Compound & System & Method & Remark & log10 of the uptake rate ratio of Mo(110) to SiO2 at 150 °C & log10 of the uptake rate ratio of Mo(110) to SiO2 at 250 °C & log10 of the uptake rate ratio of Mo(110) to SiO2 at 350 °C \\
\hline
bare Mo(110) as against amorphous SiO2 with 4.1 × 10¹⁴ OH/cm² & initial uptake of isopropoxodimethylaluminium with no inhibitor, precursor at 10 Pa & transition-state theory on rev-vdW-DF2//r²SCAN+rVV10 (no better than guessing on published processes) & this method missed its lab check on sticking probabilities; first steps on ideal surfaces, not a film's selectivity; one patch of a glass that a learned potential made; the reference surface relaxed to a lower form; the slab has a lower form; this approach missed its lab check on selectivity; uptake on Mo(110) may be too high; uptake on SiO2 may be too high & 0.0 & 0.0 & 0.0 \\